Computed values

[DFT (r2SCAN)] Be2SiCN4 (I212121): average bond length from Si to its 2 closest atoms = 1.713 angstrom
[hybrid DFT (HSE06)] B19 TiPt (Pmma), +1% biaxial strain in the (001) plane: electronic density of states near the Fermi level (within about 0.2 eV) = 0.668 states/eV per atom, average band velocity magnitude at E_F = 4.264 10⁵ m/s, E_strained − E_unstrained = 4.029 meV/atom, ⟨σ_∥⟩ (tension positive) = 4.019 GPa
[DFT (r2SCAN)] Ca2Ga3Si (Cm): density = 4.236 g/cc, average nearest-neighbor distance = 2.767 angstrom, lattice parameter a = 10.75 angstrom, cell length b = 4.290 angstrom, c-axis lattice parameter = 7.076 angstrom, conventional-cell β = 130.3 degrees
[hybrid DFT (HSE06)] Cd2PbS2Te (I-4m2), on the lattice of Cd2HgS2Te: average nearest-neighbor distance = 2.580 angstrom, mean distance between the lead site and the 4 closest atoms = 2.747 angstrom
[DFT (r2SCAN)] Al2Rh (C2/m, No. 12): electronic density of states near the Fermi level (within about 0.2 eV) = 0.423 states/eV per atom, Drude plasma energy ħω_p averaged over directions = 5.050 eV, product of resistivity and electron mean free path, averaged over directions = 11.94 10⁻¹⁶ Ω m²
[optB88-vdW] TiAlSe (P4/nmm, No. 129), using the ZrAlSe cell parameters: calculated energy gap = 0.00 eV
[r2SCAN+D4] LiAlS2 (P63/mmc, No. 194): formation energy from the elements = -1.28 eV per atom
[PET-OMat-S+D3(BJ) (machine-learned potential)] Sn2PtS3Se3 (P3m1, No. 156), under uniaxial strain of +2.4% in the [0001] direction, other dimensions fixed: wavenumber of the lowest-lying optical phonon at the Brillouin zone centre (negative if imaginary) = 17.38 cm-1
[TASK] AlBAs2 (R3m, No. 160), 10 GPa: calculated direct gap E_g,dir = 1.392 eV
[DFT (r2SCAN)] Cd3ZnTe4 (Cm): formation energy from the elements = -0.55 eV per atom
[DFT (r2SCAN)] AgLi2AsS4 (I-42m, No. 121): conduction-band effective mass = 0.62 m_e
[GAM] Ca3AsBrCl2 (P4/mmm, No. 123): C13 = 14.66 GPa, C33 = 81.38 GPa, C44 = 19.38 GPa, Poisson's ratio (Voigt–Reuss–Hill average) = 0.227, aggregate compressional wave velocity V_P = 4.827 km/s, transverse wave speed c_T in a polycrystalline solid = 2.868 km/s